First-principles data

crystal & space group & case & functional & result \\
\hline
NiO$_2$ (nickel(IV) oxide) & P6$_3$mc & +0.75% (0001) biaxial strain & r2SCAN+rVV10 & calculated min. direct gap 1.559 eV \\
Pb$_4$SSe$_2$Te & R3m & +3% (11-20) biaxial strain & HSE06 hybrid DFT & calculated min. direct gap 1.180 eV; strain energy E$_s$ 10.48 meV/atom; mean in-plane stress σ$_∥$ (positive = tensile) 1.706 GPa \\
Ga$_3$SnCN$_3$ & Pm & - & mBEEF & calculated min. direct gap 1.002 eV \\
AgInGeSe$_4$ & I-4 & - & vdW-DF-cx & calculated min. direct gap 0.938 eV \\